MgF2 in P42/mnm, rutile type, tensile loading in the [001] direction, transverse and shear stresses relaxed / DFT-r2SCAN (remark: past the first instability in r2SCAN) / d(Mg–F) of the most stretched bond at tensile strain ε = 20% 2.187 angstrom / d(Mg–F) of the most stretched bond at tensile strain ε = 22.5% 2.217 angstrom / d(Mg–F) of the most stretched bond at tensile strain ε = 25% 2.248 angstrom / d(Mg–F) of the most stretched bond at tensile strain ε = 27.5% 2.279 angstrom / d(Mg–F) of the most stretched bond at tensile strain ε = 30% 2.310 angstrom / d(Mg–F) of the most stretched bond at tensile strain ε = 32.5% 2.342 angstrom